Computed values

Si (silicon) (Fd-3m), S substituting for Si at the 30° Shockley partial, Burgers vector 1/6⟨112⟩, line along ⟨110⟩, glide plane (111), core structure: glide set, with its core atoms paired along the line, one defect per 15.4 Å of line by r2SCAN meta-GGA (remark: this method missed its lab check) → binding energy to the dislocation (positive if they attract, Fermi level 0.14 eV above the valence band) 0.75 eV, binding energy to the dislocation (positive if they attract, Fermi level 0.73 eV above the valence band) 1.28 eV
Rh(CO)$_{2}$(ads) → Rh(CO)(ads) + CO(ads) on RhAl(110) (Al/Rh termination, Al precoverage 11.9 nm⁻²), 1.01 nm² cell by r2SCAN+rVV10//rev-vdW-DF2 (remark: the same calculation in rev-vdW-DF2 missed its lab check on clean surfaces' barriers; the barrier may be too high, as the path starts above the reactants' lowest state) → activation barrier from the adsorbed reactant 0.52 eV, energy of the transition state less that on the clean surface, both relative to the gas -0.16 eV
HfSiO$_{4}$ (hafnium silicate) (I4$_{1}$/amd), $\mathrm{Ti_{Hf}}$, net spin 1 μB at charge +1 and 0 μB at charge 0 by HSE06 hybrid DFT (remark: such values missed their lab check) → effective phonon energy (charge +1, along the +1/0 configuration coordinate) 30 meV, relaxation energy (charge 0, from the geometry of charge +1) 1.56 eV, Huang Rhys factor (charge 0, from the geometry of charge +1) 40, effective phonon energy (charge 0, along the +1/0 configuration coordinate) 34 meV, emission width at 0 K (electron capture at charge +1) 0.62 eV
HCO adsorbed on Mo(321) precovered with 1.2 PhEt per nm², 1.67 nm² cell, PhEt: ethylbenzene by r2SCAN+rVV10//rev-vdW-DF2 (remark: the same calculation in rev-vdW-DF2 missed its lab check on clean surfaces; the clean surface's cell may differ in width) → change in adsorption energy from the clean surface (positive if weaker) 0.03 eV
AlN(10-10) surface with every topmost Al capped by one NH$_{2}$ and every topmost N by one H, N atom (in CH6AlN2; bonded to 2 H and N; accepting an H bond from N) of the adsorbed product of the step N-AlMe2* + N2H4 → N-AlMe(NHNH2)* + CH4 (earlier: AlMe3 monomer binds at N-H and loses Me as CH4), coverage 1.08 per nm² by PBEsol ΔSCF on r2SCAN+rVV10 geometries (remark: not checked against measurements; the product may have lower forms) → core-level N 1s binding-energy shift (relative to N bonded to 2 H and N in gaseous N2H4) -1.91 eV
a-InGaZnO$_{4}$ obtained at a quenching rate of 3 K ps⁻¹, O atom (bonded to 1 In, 1 Ga and 2 Zn; 3.35 Å from the defect) at interstitial H (charge +1; as a hydroxyl; nearest metals Ga at 2.3 Å, Ga at 2.6 Å, In at 2.8 Å, Zn at 2.9 Å and In at 3.0 Å) by HSE06 on r2SCAN geometries (remark: such values missed their lab check; a learned potential made the glass; includes a lasting rearrangement of the glass) → quadrupole coupling C_Q of ¹⁷O -2.23 MHz
bond-breaking step Al(C$_{2}$H$_{5}$)$_{2}$Cl* → Al(C$_{2}$H$_{5}$)Cl* + C$_{2}$H$_{5}$* on η2-CuAl(001) (b < c < a) terminated in Al/Cu by RPBE//rev-vdW-DF2 (remark: this method puts whole depositions too far uphill) → reaction energy (each species adsorbed separately) -0.26 eV
Nb2N (P-31m), dissolved Mg, rich limits set by the pure elements or spontaneous vacancies, ignoring other compounds by r2SCAN meta-GGA (remark: not checked against measurements) → equilibrium activation energy of diffusion as an interstitial, from its most stable site (Nb-rich) 6.91 eV, equilibrium activation energy of diffusion as an interstitial, from its most stable site (N-rich) 8.49 eV